formula & symmetry & method & result \\
\hline
Na8Hf(SO4)6 & P-3 & r2SCAN+rVV10 & computed band gap 5.1 eV \\
BaUSiO$_{6}$ & #84 & DFT-r2SCAN & net magnetic moment μ 0.0 μB per atom \\
CsZr28Se30 & P-6 & DFT-r2SCAN & calculated density 6.72 g/cc; energy above the lowest-energy combination of other phases 29 meV per atom; atomization energy per atom 5.54 eV atom⁻¹; electronic density of states at the Fermi level N(E$_{F}$) 0.13 per eV per atom \\
TiTa$_{2}$W$_{3}$Re$_{4}$ & #166 & DFT-r2SCAN & computed band gap 0.0 eV \\